First-principles data

Calculations on HfZrIr2Sn2 [Pmn2_1] with SCAN (remark: doubtful: it includes the strain energy of another functional's geometry) yield an alloy formation enthalpy from the Pnma parent compounds HfIrSn and ZrIrSn of 0.767 meV per atom.